First-principles data

Task: estimate the r2SCAN+rVV10 result for the Mo(100) surface carrying 2.5 adsorbed hydrogen atoms per nm², with no termination before adsorption (0.79 nm^2 surface supercell) (remark: from a provisional projection; r2SCAN+rVV10's magnetism here may be an artefact).
Answer: average H–Mo ICOHP of added H bonded to 2 Mo -2.07 eV and ICOBI-derived mean bond order of H–Mo bonds formed by added H having 2 Mo in the first coordination shell 0.33